Ca$_4$Co$_3$NiO$_4$ (#69); r2SCAN meta-GGA (remark: doubtful: it includes the strain energy of another functional's geometry); alloy formation enthalpy from the P42/mmc parent compounds CaNiO and CaCoO 14.23 meV/atom